Computed values

1. monoclinic MgHg3SeSTe2 (Pm): DFT-PBEsol formation energy -0.36 eV per atom
2. tetragonal AgAsN2 (I-42d): DFT-PBEsol formation energy 0.52 eV per atom
3. InGa3AlSb5 (Imm2): DFT-PBEsol formation energy -0.10 eV per atom
4. Ruddlesden–Popper Sr3Ti2O7, [100]–[001] shear strain: +2.25%: r2SCAN+D3(BJ) theoretical direct gap Eg,dir 2.598 eV
5. tetragonal Cu3Pt (I4/mmm): DFT-PBEsol electron-phonon resistivity at 300 K 2.8 micro-ohm cm; vs experiment: Cu3Pt (Fm-3m): resistivity 1.8 μΩ cm (298 K, disordered, phonon part only)
6. tetragonal Y4FeRuNi2 (I4/mmm): DFT-HSE06 bulk elastic modulus 95 GPa
7. tetragonal KNa3S2 (P-4m2): r2SCAN+D4 effective mass of electrons 0.33 mₑ
8. Heusler Co2FeSi, +2.25% biaxial strain parallel to (001), zero out-of-plane strain: DFT-PBEsol lowest ω_opt(Γ) (< 0 if imaginary) 210.1 cm⁻¹
9. tetragonal lead(II) titanate (P4mm), biaxial ε∥ = +2%, (110) plane: G0W0+BSE EB of the lowest-lying direct exciton 0.343 eV, refractive index at 589 nm including excitonic effects 2.384; vs experiment: unstrained PbTiO3 (tetragonal, P4mm): refractive index 2.75 (at 589 nm)
10. monoclinic CsNaNb2O6 (Pm): DFT-PBEsol (remark: doubtful: it relaxed to a cell whose proportions differ from the given one's by over 8%) total (electronic + ionic) dielectric constant 32.8
11. nitratine (nitrate of soda): DFT-HSE06 theoretical direct gap Eg,dir 5.383 eV
12. cubic KLiO (F-43m): DFT (LDA) (remark: without LO-TO splitting) highest optical phonon frequency at Γ 332 cm⁻¹
13. trigonal In5GaP5As (P3m1): PBEsol+D3(BJ) (remark: doubtful: it includes the strain energy of another functional's geometry) formation energy -0.16 eV per atom
14. monoclinic AgCuBi (C2/m): DFT-PBEsol bulk elastic modulus 63 GPa
15. trigonal AgCuBr6 (P312): DFT-PBEsol theoretical E_gap 0.00 eV
16. rhombohedral Sr2MgZn (R3m): DFT-r2SCAN theoretical E_gap 0.00 eV
17. monoclinic silicon(IV) oxide (SiO2) (C2), biaxial ε∥ = -0.8%, (010) plane: DFT-PBEsol strain energy per atom 0.520 meV atom⁻¹, half-trace of the in-plane stress tensor (compression negative) -0.660 GPa
18. ZnHgS2 (P3m1): SevenNet-l3i5+D3(BJ) (machine-learned potential) elastic stiffness constant C44 14.54 GPa, Poisson's ratio (Hill) 0.375, polycrystalline longitudinal sound velocity 3.789 km s⁻¹, transverse elastic wave velocity in the polycrystal 1.696 km s⁻¹, Debye characteristic temperature from elastic data 201.3 K
19. orthorhombic Ti3Zr (Pmm2): DFT (LDA) theoretical E_gap 0.00 eV; vs experiment: Ti0.75Zr0.25 (alloy, α (hcp), P63/mmc): band gap 0 eV (a metal, no gap)
20. trigonal Ga3Al3P2Bi4 (P3m1): DFT (LDA) (remark: doubtful: it includes the strain energy of another functional's geometry) formation energy -0.02 eV per atom
21. rhombohedral V2IrC (R3m), +1% uniaxial deformation along [11-20]: DFT-HSE06 V/N 11.2 Å3/atom
22. Cs2Li2SnO4 (C2/m): RPA@r2SCAN formation energy -1.84 eV per atom
23. tetragonal Cs2MgI4 (I4/mmm): DFT-r2SCAN formation energy -1.69 eV per atom
24. CrB-type yttrium monosilicide: WC density of states N(E) averaged over approximately EF ± 0.2 eV 0.544 states/eV per atom, ⟨vF⟩ 4.267 10⁵ m/s